Calculated properties

The (001) facet of SrCuF4 [#140] was studied in r2SCAN+U+rVV10, where its surface energy σ equals 0.69 J/m^2.
Within r2SCAN+U ΔSCF, scaled to measurement, monoclinic Lu4Al2O9 is found to have an est. first 4f-to-5d transition energy of Ce(III) in absorption of 3.13 eV.
The (110) facet of SrAu5In [#119] was studied in BEEF-vdW, on RPBE's structures, where its H adsorption energy (BEEF-vdW) equals 0.22 eV, its O adsorption energy (BEEF-vdW) equals 0.57 eV and its E_ads(H) − E_ads(O) (BEEF-vdW) equals -0.35 eV.
Within r2SCAN, the (11-21) facet of URhGa [#189] is found to have an adsorption energy E_ads of H at the r2SCAN level of -0.59 eV, an adsorption energy E_ads of O at the r2SCAN level of -2.44 eV and an E_ads(H) − E_ads(O) (r2SCAN) of 1.84 eV.
Ag2HgSiSe4 [#82] was studied in r2SCAN+rVV10, where its ΔHf equals -0.30 eV atom⁻¹.
Within HSE06, CaHf4Se8 [#166] is found to have a calculated band gap Eg of 0.00 eV.
ScInS3 [#141] was studied in HSE06, where its mean atomic volume equals 23.4 Å³/atom.
Within r2SCAN+rVV10, GaSb24As7S48 [#8] is found to have a D_calc of 4.31 g/cm^3, an energy relative to the most stable decomposition products of 23 meV/atom and a cohesive energy Ec of 3.27 eV atom⁻¹.